Calculated properties

crystal  space group  case  functional  remark  result
cubic HfRuCoAl(1 1 0) surface  F-43m  4.3 Å thin film  MACE-MPA-0 (machine-learned potential)  -  specific surface energy 1.96 J/m²
cubic GdHg(1 1 0) surface  Pm-3m  10.4 Å thin film  hybrid DFT (HSE06)  -  calculated electronic band gap 0.00 eV
hexagonal TiPo(11-20) surface  P63/mmc  9.3 Å thin film  DFT (PBEsol)  -  specific surface energy 0.79 J/m²
MgSn4Te5  I4/m  -  DFT (r2SCAN)  -  a 9.950 angstrom; unit cell dimension c 6.325 angstrom; theoretical density 6.031 g/cm^3; avg. NN distance rNN 3.065 angstrom; mean Mg–neighbor distance (6 nearest neighbors) 3.058 angstrom
monoclinic ordered ZnIn2Se0.5S3.5  Pm  -  rev-vdW-DF2  -  atomic volume 23.6 Å^3/atom
tetragonal Hf3Si2  P4/mbm  Pd-on-Si substitution, 1 out of 12  DFT (r2SCAN)  -  substitution energy 1.29 eV
Sc2S  P4/nmm  -  DFT (PBEsol)  -  electronic DOS in a window of about ±0.4 eV centered on the Fermi energy 0.806 states/eV per atom
orthorhombic Pd3CuZn  Cmcm  -  TM  doubtful  electronic DOS in a window of about ±0.2 eV centered on the Fermi energy 0.443 states/eV per atom
monoclinic Ag4SiSe4(0 1 0) surface  Cm  8.8 Å thin film  DFT (r2SCAN)  -  CBM depth below vacuum 5.16 eV
orthorhombic Fe3Pt2Ni3  Pmmm  neutral Fe-on-Pt antisite, supercell size: 32 atoms  BEEF-vdW  -  electronic DOS in a window of about ±0.4 eV centered on the Fermi energy 0.836 states/eV per atom; degree of spin polarisation around EF -52.98 %; net spin magnetisation per cell 47.24 μB; highest spin moment of any atom 2.971 μB
InAgGa2S4  I4/m  -  DFT (r2SCAN)  -  atomic volume 22.2 Å^3/atom
orthorhombic ordered MgTe0.5S0.5  Cmmm  -  DFT (PBEsol)  -  K0 40 GPa